GaAlPSb in R3m, no. 160 | DFT (PBE) (remark: doubtful: the gap is so narrow that the bands may be inverted) | orientationally averaged effective hole mass (harmonic average): 0.133 m_e
Mg$_{2}$ZnCdCl$_{8}$ in P$\bar{1}$, no. 2 | PBE+D3(BJ) (remark: doubtful) | orientationally averaged effective hole mass (harmonic average): 1.388 m_e
ScAl$_{5}$In$_{2}$N$_{8}$ in P2/m, no. 10 | DFT (PBEsol) (remark: doubtful) | orientationally averaged effective hole mass (harmonic average): 0.644 m_e
ZrAsBr in P3m1, no. 156 | PW91 (remark: doubtful) | orientationally averaged effective hole mass (harmonic average): 1.105 m_e
HfTiAs$_{2}$Br$_{2}$ in Pm, no. 6 | PBE+D3(BJ) | orientationally averaged effective hole mass (harmonic average): 1.430 m_e | G$_{Hill}$: 22.18 GPa | VRH Young's modulus: 54.26 GPa | ν (Hill average): 0.223
W$_{3}$MoSe$_{6}$Te$_{2}$ in Pm, no. 6 | r2SCAN+D3(BJ) | orientationally averaged effective hole mass (harmonic average): 1.004 m_e
K$_{2}$La$_{2}$ZrSn$_{3}$O$_{12}$ in I4mm, no. 107 | DFT (PBE) (remark: doubtful) | orientationally averaged effective hole mass (harmonic average): 1.971 m_e
HfS$_{3}$ in P2$_{1}$/m, no. 11, freestanding sheet, 1 layer | GLLB-SC | orientationally averaged effective hole mass (harmonic average): 0.524 m_e